{"compound": "NiTaNb2W4", "space_group": "C2/m", "system": "(001)-plane biaxial strain: -3%", "method": "WC", "density of states within about 0.2 eV of the Fermi level [states/eV per atom]": 0.772}
{"compound": "CrCo", "space_group": "Pnma", "system": "at 20 GPa", "method": "optB86b-vdW", "density of states within about 0.2 eV of the Fermi level [states/eV per atom]": 1.091}
{"compound": "ScPtCuSn", "space_group": "F-43m", "method": "HSE12s", "density of states within about 0.2 eV of the Fermi level [states/eV per atom]": 0.225, "mean Fermi velocity [10⁵ m/s]": 6.228}
{"compound": "NiRu7", "space_group": "P-6m2", "system": "(10-10)-plane biaxial strain: -1.5%", "method": "DFT-r2SCAN", "density of states within about 0.2 eV of the Fermi level [states/eV per atom]": 1.065, "energy relative to the unstrained cell [meV/atom]": 12.31, "mean in-plane stress, positive in tension [GPa]": -9.853}
{"compound": "Ga4S4SeTe", "space_group": "C2/m", "system": "at 6 GPa", "method": "DFT-PBEsol", "density of states within about 0.2 eV of the Fermi level [states/eV per atom]": 0.399}
{"compound": "ZrCu2Sn", "space_group": "P63/mmc", "system": "(0001)-plane biaxial strain: -3.6%", "method": "SCAN", "density of states within about 0.2 eV of the Fermi level [states/eV per atom]": 0.131}
{"compound": "IrAg2CuAl4", "space_group": "P3m1", "system": "+1.5% biaxial strain in the (0001) plane", "method": "DFT-r2SCAN", "density of states within about 0.2 eV of the Fermi level [states/eV per atom]": 0.227, "energy relative to the unstrained cell [meV/atom]": 5.151, "mean in-plane stress, positive in tension [GPa]": 3.766}
{"compound": "Pd7Cd", "space_group": "Fm-3m", "system": "(110)-plane biaxial strain: -1.2%", "method": "DFT-HSE06", "density of states within about 0.2 eV of the Fermi level [states/eV per atom]": 1.071, "energy relative to the unstrained cell [meV/atom]": 2.915, "mean in-plane stress, positive in tension [GPa]": -2.544}
{"compound": "Nb2Ni", "space_group": "Fmmm", "system": "using the Nb2Pd cell parameters", "method": "rVV10", "density of states within about 0.2 eV of the Fermi level [states/eV per atom]": 1.003, "mean Fermi velocity [10⁵ m/s]": 3.799}
{"compound": "Nb2Co", "space_group": "I4/mcm", "method": "DFT-HSE06", "density of states within about 0.2 eV of the Fermi level [states/eV per atom]": 0.571}
{"compound": "La3Si2C2", "space_group": "I4/mmm", "method": "mBEEF", "density of states within about 0.2 eV of the Fermi level [states/eV per atom]": 0.645}
{"compound": "4H-Ag", "space_group": "P63/mmc", "system": "+2% uniaxial strain along [11-20], other dimensions held", "method": "DFT-PBEsol", "density of states within about 0.2 eV of the Fermi level [states/eV per atom]": 0.274, "mean Fermi velocity [10⁵ m/s]": 13.60, "energy relative to the unstrained cell [meV/atom]": 2.831, "uniaxial stress, positive in tension [GPa]": 2.814}